Computed values

DFT-r2SCAN gives an Sn atom inserted into amorphous Ta₃N₅ (electron chemical potential at midgap) (remark: not checked against measurements; a learned potential made the glass) a thermodynamically stable charge state of 4 e. DD-PBE0 on r2SCAN geometries predicts that an Na atom inserted into amorphous HfO₂ (electron chemical potential at midgap) (remark: not checked against measurements; a learned potential made the glass) has a thermodynamically stable charge state of 1 e. HSE06 on r2SCAN geometries gives Na on Zn's site at the Zn core of the 30° Shockley partial in ZnSe [F-43m] (Burgers vector 1/6⟨112⟩, line along ⟨110⟩, glide plane (111), core structure: glide set, unreconstructed, one defect per 16.0 Å of line) (remark: not checked against measurements) an equilibrium charge state q at the dislocation core for EF = E_VBM + Eg/2 of -1 e and a most stable charge state in the bulk with the Fermi level at mid-gap of -1 e. DFT-r2SCAN predicts that an extra Ni atom in porous organosilicate glass (SiCOH) with two methyl groups to three Si (Fermi level at mid-gap) (remark: not checked against measurements; the glass is a bond-switching model; a higher charge may be more stable) has a thermodynamically stable charge state of 1 e. HSE06 on r2SCAN geometries gives Cu replacing Zn at a mixed edge–screw threading dislocation with an a+c Burgers vector in ZnO [P6₃mc] (b = 1/3⟨11-23⟩, line direction [0001], slip plane (11̄00), lowest-energy core found, one defect every 10.4 Å along the line) (remark: not checked against measurements) an equilibrium charge state q at the dislocation core for EF = E_VBM + Eg/2 of 0.00 e, a most stable charge state in the bulk with the Fermi level at mid-gap of 0.00 e and a bulk defect level (+1/0) above Ev of 0.07 eV. HSE06 on r2SCAN geometries predicts that copper replacing indium at the phosphorus core of the Lomer edge dislocation in InP [F4̄3m] (Burgers vector 1/2⟨110⟩, line along ⟨110⟩, glide plane (001), core structure: 5/7 ring, one defect per 16.7 Å of line) (remark: not checked against measurements; the crystal between the cell's cores is strongly sheared) has an equilibrium charge state q at the dislocation core for EF = E_VBM + Eg/2 of -1 e, a most stable charge state in the bulk with the Fermi level at mid-gap of -2 e, a bulk defect level (0/-1) above Ev of 0.21 eV and a bulk defect level (-1/-2) above Ev of 0.65 eV. HSE06 on r2SCAN geometries predicts that As vacancy at the Ga-type core of a perfect 60-degree dislocation in GaAs [F4̄3m] (Burgers vector 1/2⟨110⟩, line along ⟨110⟩, glide plane (111), core structure: glide set, with a 5/7 ring and a single period, one defect per 16.0 Å of line) (remark: not checked against measurements) has an equilibrium charge state q at the dislocation core for EF = E_VBM + Eg/2 of -1 e, a most stable charge state in the bulk with the Fermi level at mid-gap of 1 e, a bulk defect level (+3/+1) above Ev of 0.08 eV, a bulk defect level (+1/-1) above Ev of 0.80 eV and a bulk defect level (-1/-3) above Ev of 1.13 eV. HSE06 on r2SCAN geometries gives an Ag atom inserted into amorphous HfO₂ (electron chemical potential at midgap) (remark: not checked against measurements; a learned potential made the glass) a thermodynamically stable charge state of 1 e.